Simulation summary

At the PBE0-D3(BJ) on r²SCAN+rVV10 geometries level, the reaction Si-N + HBr → Si-Br + H-N of one molecule with one Si-N bond in Si36N22C28H54 model of a-SiCN:H at 39 at% H (at one 1.77 Å bond picked for a low transition state, with the attacked Si bonded to 1 H, 1 N and 2 C, and the leaving N to 1 H and 2 Si at angles of 114° and 121° to the bond) (remark: the glass is a bond-switching model; the highest of 2 saddles) shows a theoretical transition-state band gap at Γ of 5.62 eV.